[harmonic transition-state theory on r2SCAN+rVV10//rev-vdW-DF2] bond-breaking step RhCl₃* → RhCl₂* + Cl* on hydrogen-precovered rhodium (111), 11.9 H nm⁻², slab area 1.01 × 10⁻¹⁴ cm² per cell (remark: the same calculation in rev-vdW-DF2 missed its lab check on clean surfaces' barriers; the slab's lower magnetic state isn't used; may be too fast, as any rise to the separated fragments isn't counted): log10 of the forward rate constant in s⁻¹ (200 °C) = 9.9, log10 of the forward rate constant in s⁻¹ (300 °C) = 10.4, log10 of the forward rate constant in s⁻¹ (400 °C) = 10.7, log10 of the reaction probability per collision from the gas (300 °C, if the layer doesn't block it) = 0.0
[harmonic transition-state theory on r2SCAN+rVV10//rev-vdW-DF2] reaction Ru(cod)(CO)3* → Ru(CO)3* + cod* on Ru(0001) precovered with 1.3 cod per nm², 1.59 nm² cell, cod: 1,5-cyclooctadiene (remark: the same calculation in rev-vdW-DF2 missed its lab check on clean surfaces' barriers; an adsorbed state may be short-lived; only an estimate, as no saddle converged; may be too fast, as any rise to the separated fragments isn't counted): log10 of the forward rate constant in s⁻¹ (200 °C) = -14.8, log10 of the forward rate constant in s⁻¹ (300 °C) = -9.3, log10 of the forward rate constant in s⁻¹ (400 °C) = -5.5